Calculated properties

Formula & Symmetry & System & Theory & Remark & Result \\
\hline
Ni3Sn-type LaAl3 & P63/mmc & r2SCAN structure & PBEsol + Boltzmann transport with a constant mean free path & the same calculation in r2SCAN missed its lab check; the mean Hall coefficient's sign depends on the scattering that is assumed; so anisotropic that a polycrystal's value can lie far from the mean & ordinary Hall coefficient for B ∥ a and ωcτ ≪ 1 at 295 K (RH < 0 for electrons) 2.51 ×10⁻¹⁰ m³/C; ordinary part of the weak-field Hall coefficient at 295 K for H//c (RH < 0 if electron-like) -10.0 ×10⁻¹⁰ m³/C; ordinary Hall coefficient R0 in the weak-field limit at 295 K, averaged over directions (negative for electron-like carriers) -1.67 ×10⁻¹⁰ m³/C \\
one hydrogen atom at an oxygen vacancy site in a-InGaZnO4 (cooling rate of 3 K/ps) & - & - & HISS & a learned potential made the glass; not checked against measurements; leaves out levels buried in the valence band; some of its traps are shallow in r2SCAN, and may ionise in a larger cell & inter-site standard deviation of the occupied defect-state Kohn-Sham eigenvalue, charge -1 0.35 eV \\
gaseous Ru(allyl)(CO) & - & name: (allyl)(carbonyl)ruthenium & ωB97M-V//ωB97X-D3(BJ) & - & Ru 4d contribution to the orbital from which the electron is removed in vertical ionisation 92 %; r.m.s. radius of the orbital that loses an electron on vertical ionisation 1.2 angstrom \\
CO⁺ + Rh(CO)(NO) + 2e⁻ fragmentation channel of gas-phase Rh(CO)2(NO) under electron impact & - & - & ωB97M-V//ωB97X-D3(BJ) & not checked against measurements & thermochemical threshold at 0 K 15.27 eV \\
Ag & Fm-3m & V on Ag's site at the top of the slip by 1/6[11-2] on (111) & r²SCAN & - & magnetic moment of V at the site nearest the fault plane 2.92 Bohr magnetons; magnetic moment of V far from the fault 2.90 Bohr magnetons \\
gaseous Ti(NH2)(NMe2)2 & - & name: amidobis(dimethylamido)titanium & ωB97M-V//ωB97X-D3(BJ) & not checked against measurements; a ground state's spin is unsure; the ion is at best metastable & adiabatic electron affinity (EA_a) -0.03 eV; anion VDE 0.43 eV \\
monoclinic (P21/c) ZrO2 with La on 12.5% of the cation sites and compensating vacancies on 3.12% of the O sites, with the dopants clustered on neighbouring sites & - & stress-free, Zr28La4O62 cell & GGA-PBEsol & a more distorted form of the stress-free monoclinic phase is lower & mean strain-clamped static permittivity, electronic plus ionic 24.4; smallest principal component of the clamped static dielectric tensor 21.2; intermediate principal low-frequency dielectric constant at constant strain, ionic plus electronic 24.9; ε_max^S (static, largest principal value) 27.3 \\
non-crystalline In-Zn oxide of metal composition In:Zn = 2:1 & - & O atom (bonded to 4 In; 3.82 Å from the defect) at interstitial H (charge +1; as a hydroxyl; nearest metals In at 2.6 Å, Zn at 2.6 Å, In at 2.7 Å, In at 3.1 Å and In at 3.2 Å) & LAK on r²SCAN geometries & such values missed their lab check; a learned potential made the glass; includes a lasting rearrangement of the glass; the sign means little, as η is near 1 & ¹⁷O quadrupolar coupling constant C_Q 1.95 MHz \\